DFT results

Crystal; Symmetry; System; Theory; Remark; Result
Zr3VC4; Pm-3m; Mo substituting for V, 1 in 4; TPSS; doubtful: it includes the strain energy of another functional's geometry; substitution energy 0.25 eV
NbWReS6; Cm; -; DFT (LDA); doubtful: it includes the strain energy of another functional's geometry; heat of formation -1.03 eV atom⁻¹
WSiC2; P63mc; neutral W vacancy, 32-atom cell, from the pure elements; AM05; doubtful: it includes the strain energy of another functional's geometry; ΔEf 2.60 eV
LiFeP; P4/nmm; (100) surface, 5.5 Å film; DFT-PBE; doubtful; work function 4.28 eV